Computed values

Calculations on InAl5N6 (P3m1) (at 20 GPa) with HSE06@PBE yield a calculated energy band gap of 2.81 eV.
Calculations on monoclinic TiSiO4 (C2) (+4.5% uniaxial strain along [001]) with optB88-vdW yield a calculated energy band gap of 3.54 eV.
Calculations on Al2PAs (R3m) (-3% uniaxial strain along [0001]) with PBEsol yield a calculated energy band gap of 1.11 eV.
Calculations on RuOS (Cmmm) with vdW-DF-C09 yield a calculated energy band gap of 0.00 eV.
With r2SCAN, we obtain for orthorhombic Ta2O5 (Pmmn) (+1.5% biaxial strain in the (001) plane) a calculated energy band gap of 2.61 eV. Measurements on unstrained Ta2O5 (phase not stated) find a band gap of 4.0 eV (approximate).
Calculations on monoclinic Na4SnO3 (Cc) (-2.4% biaxial strain in the (100) plane) with PBEsol yield a calculated energy band gap of 1.85 eV.
Calculations on InAlSb2 (P3m1) with BLYP yield a calculated energy band gap of 0.00 eV.
With PBEsol, we obtain for monoclinic CuCrO2 (C2/m) a calculated energy band gap of 1.17 eV. As measured, CuCrO2 (R-3m) has a band gap of 3.2 eV.
With r2SCAN+D3(BJ), we obtain for hexagonal AlBSb2 (P-6m2) a calculated energy band gap of 0.00 eV.
With HSE06@PBE, we obtain for β-Ge3N4 (P63/m) (-1.5% biaxial strain in the (0001) plane) a calculated energy band gap of 3.87 eV.
With HSE06@PBE, we obtain for ferroelectric LiNbO3 (R3c) (started as Cc) a calculated energy band gap of 5.46 eV. As measured, it has a band gap of 4.0 eV (approximate value).
With MS2, we obtain for a sheet of PbO a calculated energy band gap of 2.68 eV.